Calculated properties

| compound | case | theory | remark | thermodynamic charge-state transition energy (0/-2) measured from the valence band top of amorphous HfO₂ [eV] |
|---|---|---|---|---|
| an O vacancy with 2 N in place of 2 O beside it near the interface of amorphous HfO2 on amorphous SiO2 | 0.3 Å into the amorphous HfO2 from interface 1 | DFT-r2SCAN | one site in one model; includes a wider rearrangement of the stack; the same calculation in HSE06 missed its lab check | 3.81 |